Calculated properties

rev-vdW-DF2 predicts that SnWSeTe3 [P3m1] (at 3 GPa) has a calculated band gap of 0.00 eV.
PBEsol gives TaWMo [Fmm2] (+3% uniaxial strain along [100]) a calculated band gap of 0.00 eV.